Calculated properties

## MgO (magnesium monoxide) (No. 225), N substituting for O complexed with N substituting for O, charge +1, spin 1/2, about D2h symmetry
PBEsol on HSE06 geometries results
remark: this charge is never the stable one
total spin population on the Mg atoms: 0.12 electrons
total spin population on the N atoms: 0.81 electrons
total spin population on the O atoms: 0.07 electrons